Computed values

Task: estimate the PBEsol ΔSCF on r²SCAN+rVV10 geometries result for a surface Mo atom (bonded to O and 10 Mo, and to N of the adsorbate; 1.0 Å below the adsorbate-free surface's top heavy atom) beside intact adsorbed Sn(NMe2)4 on O-covered Mo(110) (0.50 ML, threefold sites, 2×1) (surface coverage 0.89 nm⁻²) (remark: its lab check passed, but had no case like this).
Answer: core-level Mo 3d5/2 binding energy (from the Fermi level, calibrated to one measured line) 228.07 eV and core-level Mo 3d5/2 binding-energy shift (relative to the substrate's own line) 0.17 eV